Calculated properties

| formula | system | theory | remark | result |
|---|---|---|---|---|
| surface-fluorinated monoclinic HfO₂(1̄11) (F areal density 18.3 nm⁻²) | one impact of a neutral 5 eV O atom, normal incidence, impact parameter 1.14 Å to F (1.0 Å above the top) and 1.30 Å to Hf (0.5 Å below the top), slab at 0 K, at the instant of peak force on the projectile | r²SCAN molecular dynamics | one trajectory, not a mean | projectile force F_proj 10.8 eV/Å; projectile distance to the closest oxygen atom 1.28 Å; projectile depth d below the host's uppermost atom (d < 0 above it) -0.15 Å |
| free monolayer of h-BN | one impact of a neutral 5 eV H atom, incident along the normal, aimed at a point 0.1 Å from the highest B atom, on a line that passes 0.10 Å from B at the top and 1.38 Å from N at the top, slab at 0 K, at the moment of the greatest force on the projectile | r²SCAN molecular dynamics | one trajectory, not a mean | projectile force F_proj 25.1 eV/Å; projectile distance to the closest boron atom 0.83 Å; projectile depth d below the host's uppermost atom (d < 0 above it) -0.82 Å; E_k(projectile) 0.11 eV |
| Si(100)-(2×1), with one Cl on each dimer atom | one impact of a neutral 25 eV He atom, incident along the normal, aimed at a point 0.1 Å from the highest Si atom, on a line that passes 0.75 Å from Cl 1.9 Å above the top and 0.10 Å from Si at the top, slab at 0 K, at the moment of the greatest force on the projectile | r²SCAN molecular dynamics | one trajectory, not a mean | projectile force F_proj 42.5 eV/Å; projectile distance to the closest silicon atom 0.93 Å; projectile depth d below the host's uppermost atom (d < 0 above it) 0.13 Å; E_k(projectile) 0.61 eV |
| bare monoclinic ZrO₂(1̄11) slab | one impact of a neutral 25 eV Ar atom, along the surface normal, aiming point 0.1 Å from the uppermost Zr atom, trajectory missing O at the top by 1.71 Å and Zr 0.9 Å below the top by 0.10 Å, 0 K slab, at the instant of maximum force on the projectile | r²SCAN molecular dynamics | one trajectory, not a mean | projectile force F_proj 60.8 eV/Å; projectile distance to the closest zirconium atom 1.60 Å; projectile depth d below the host's uppermost atom (d < 0 above it) -0.62 Å; E_k(projectile) 2.22 eV |
| α-quartz SiO2(0001) with 9.7 geminal silanols per nm² | one impact of a neutral 50 eV Ar atom, incident along the normal, aimed at a point 0.1 Å from the highest Si atom, on a line that passes 1.36 Å from O at the top and 1.42 Å from O 0.2 Å below the top, slab at 0 K, at the moment of the greatest force on the projectile | r²SCAN molecular dynamics | one trajectory, not a mean | projectile force F_proj 68.5 eV/Å; projectile distance to the closest silicon atom 1.41 Å; projectile depth d below the host's uppermost atom (d < 0 above it) -0.25 Å |
| Si0.5Ge0.5(100)-(2×1), with one Cl on each dimer atom | one impact of a neutral 50 eV Ar atom, incident along the normal, on a line that passes 1.58 Å from Cl 1.9 Å above the top and 1.82 Å from Si 2.5 Å below the top, slab at 0 K, at the moment of the greatest force on the projectile | r²SCAN molecular dynamics | one trajectory, not a mean | projectile force F_proj 56.4 eV/Å; projectile distance to the closest germanium atom 1.49 Å; E_k(projectile) 11.41 eV |
| pristine MgO(100) | one impact of a neutral 35 eV Ar atom, incidence 0° from the normal, target 0.1 Å from the outermost atom, O, straight path 0.09 Å from O at the top and 0.10 Å from Mg located 2.1 Å below the top, T_slab = 0 K, at the projectile's maximum-force instant | r²SCAN molecular dynamics | one trajectory, not a mean | projectile force F_proj 27.9 eV/Å; projectile distance to the closest oxygen atom 1.51 Å; projectile depth d below the host's uppermost atom (d < 0 above it) -1.20 Å |